Simulation summary

Calculations on Al2 Co1 (P-62m, no. 189) (NSP calculation) with r²SCAN yield a mass per unit volume of 4.90 g/cm3, an atomisation energy per atom of 4.30 eV per atom and a DOS at the Fermi level of 0.312 per eV per atom.